Computed values

MACE-MPA-0 (machine-learned potential) run on Al3Sc3P2O6 (C2/m) finished: bulk modulus = 106 GPa
GGA-PBEsol run on ZnMg2PbSe4 (Pm) finished: bulk modulus = 36 GPa
MACE-MPA-0 (machine-learned potential) run on Tl3Y3S3TeSe2 (Cm) finished: bulk modulus = 31 GPa
GGA-PBEsol run on ScRhS (F-43m) finished: bulk modulus = 135 GPa
GGA-PBEsol run on ZnAu2SiTe4 (I-4) finished: bulk modulus = 58 GPa
BEEF-vdW run on Au2RhLu (P4/mmm) finished: bulk modulus = 124 GPa
GGA-PBEsol run on Al2Ir3Zr2 (R-3m) finished: bulk modulus = 184 GPa
GGA-PBEsol run on Ru5Ge (P2/m) (remark: doubtful: it relaxed to a cell whose proportions differ from the given one's by over 8%) finished: bulk modulus = 282 GPa
GGA-PBEsol run on SnCoCa (P4/nmm) finished: bulk modulus = 57 GPa
PET-MAD-S 1.6+D3(BJ) (machine-learned potential) run on YLa3TeSe3At4 (Cm) finished: bulk modulus = 19 GPa
GGA-PBEsol run on Rh2Nb (Cmmm) finished: bulk modulus = 265 GPa
SevenNet-l3i5 (machine-learned potential) run on LaMg2As2 (P-3m1) finished: bulk modulus = 58 GPa